Computed values

SeS2 in C2; GW (G0W0 from r2SCAN); calculated band gap: 2.7 eV
RbAu2F8 in P-1; HSE; calculated band gap: 0.4 eV
Bi4Cu3V2O14 in P-1; r2SCAN+U; calculated band gap: 2.1 eV
KNa2AgCl4 in Cmcm; HSE; calculated band gap: 4.7 eV
LaYO3 in C2; HSE; calculated band gap: 4.8 eV
NbO(PO4) in Pna21; HSE; calculated band gap: 3.9 eV
Tb7CoI12 in R-3; r2SCAN+rVV10 (remark: 4f levels left out); calculated band gap: 0.3 eV
FePt6Cu2 in P42/mnm; HSE; calculated band gap: 0.0 eV